Computed values

When amorphous Ni54N27Zr19 is calculated with r²SCAN (remark: a learned potential made the glass; the alloy has partly unmixed; this method failed its lab check), the thermal conductivity (electronic + lattice) at room temperature is 3.53 W m⁻¹ K⁻¹, the thermal conductivity (electronic, 300 K) is 2.87 W m⁻¹ K⁻¹ and the lattice thermal conductivity κL at room temperature is 0.66 W m⁻¹ K⁻¹.

We ran r²SCAN on amorphous Ni50Ta30B20 (remark: a learned potential made the glass; this method failed its lab check) and found that its thermal conductivity (electronic + lattice) at room temperature is 4.52 W m⁻¹ K⁻¹, its thermal conductivity (electronic, 300 K) is 4.00 W m⁻¹ K⁻¹ and its lattice thermal conductivity κL at room temperature is 0.52 W m⁻¹ K⁻¹.